Simulation summary

At the SevenNet-0 (machine-learned potential) level, Ni_Cu in Cu2NpGe2 (space group #139) (1 out of 10) shows an energy of substitution of -0.86 eV. At the GGA-PBEsol level, Ca_Zr in cubic zirconium(IV) nitride (1 out of 12) (remark: doubtful) shows an energy of substitution of 3.88 eV. According to optB88-vdW, Bi substituting for Pb (site 4 of 4) in Pb4SnS3Se2 (space group Imm2) (1 in 12) (remark: doubtful: it includes the strain energy of another functional's geometry) has an energy of substitution of 0.92 eV. At the vdW-DF3-opt1 level, Bi_Hg in ZnHgMgS3 (space group #5) (1 out of 5) shows an energy of substitution of 1.33 eV. According to r2SCAN meta-GGA, Ge_P in ordered ZnSnP0.5As1.5 (space group #5) (1 out of 4) has an energy of substitution of 1.20 eV. At the vdW-DF-cx level, Ta_Zn in copper zinc tin sulfide (space group #121) (1 out of 4) (remark: doubtful: it includes the strain energy of another functional's geometry) shows an energy of substitution of 1.03 eV. According to SevenNet-0 (machine-learned potential), Cu substituting for Ir in Ca2RuIrSn4 (space group Amm2) (1 in 4) (remark: doubtful: it relaxed to a cell whose proportions differ from the given one's by over 8%) has an energy of substitution of 0.57 eV. At the vdW-DF-C09 level, Mo substituting for V in ZrNbV4 (space group F-43m) (1 in 16) (remark: doubtful: it includes the strain energy of another functional's geometry) shows an energy of substitution of -0.43 eV. According to r2SCAN meta-GGA, Pb_In (10-fold site) in In5Ni (space group #140) (1 out of 20) has an energy of substitution of 0.58 eV. According to HSE06 hybrid DFT, Ga substituting for In (10-fold site) in Ba4SrIn6 (space group P-6m2) (1 in 18) has an energy of substitution of 0.10 eV. According to HSE06 hybrid DFT, Bi_Se (next to 1 Mo and 2 W) in MoTiW2Se8 (space group #25) (1 out of 16) (remark: doubtful: it includes the strain energy of another functional's geometry) has an energy of substitution of 2.46 eV. At the r2SCAN meta-GGA level, Se substituting for S (5-fold site) in BaLaAgS3 (space group Cmcm) (1 in 18) shows an energy of substitution of 0.17 eV. At the r2SCAN meta-GGA level, Ge substituting for In in Sc2InN3 (space group P2/m) (1 in 4) shows an energy of substitution of 1.45 eV. At the r2SCAN meta-GGA level, Zn_Mn in MnCs2F5 (space group #123) (1 out of 4) (remark: not the ground state; doubtful: two programs disagree under PBEsol) shows an energy of substitution of 1.89 eV. At the r2SCAN meta-GGA level, Cl_Se (site 1 of 2) in Sc5SbSe4 (space group #12) (1 out of 12) shows an energy of substitution of 0.90 eV. At the r2SCAN meta-GGA level, S_Te in Cu2AuGeTe4 (space group #121) (1 out of 16) shows an energy of substitution of -0.18 eV. According to r2SCAN+rVV10, Cl substituting for N in LaNiN (space group P42/mmc) (1 in 8) has an energy of substitution of 1.37 eV. At the r2SCAN meta-GGA level, Ca substituting for Mg (next to 4 Ir, 4 Li and 6 Mg) in Li2MgIr (space group P-43m) (1 in 8) shows an energy of substitution of 0.51 eV. At the r2SCAN+rVV10 level, Ni substituting for Ag (site 7 of 8) in AuAg8In3 (space group P3m1) (1 in 32) (remark: doubtful: it includes the strain energy of another functional's geometry) shows an energy of substitution of 0.81 eV. At the r2SCAN+SOC level, Se_Te (site 1 of 2) in Y8GeAs3Te4 (space group #166) (1 out of 8) (remark: doubtful: it includes the strain energy of another functional's geometry) shows an energy of substitution of -0.70 eV. According to OFR2, Pt_Fe in L12 Pd3Fe (1 out of 8) (remark: doubtful: it includes the strain energy of another functional's geometry) has an energy of substitution of 0.10 eV. According to PET-OMat-S (machine-learned potential), Cu substituting for Ag in Y4AgIn (space group P4/mmm) (1 in 4) has an energy of substitution of 0.27 eV. At the GGA-PBEsol level, Cr_Ru in B2 ruthenium monosilicide (1 out of 16) shows an energy of substitution of 1.00 eV. According to DFT-LDA, Ge substituting for Si (site 2 of 3) in VNi2Si3 (space group R3m) (1 in 12) (remark: doubtful: it includes the strain energy of another functional's geometry) has an energy of substitution of 0.55 eV.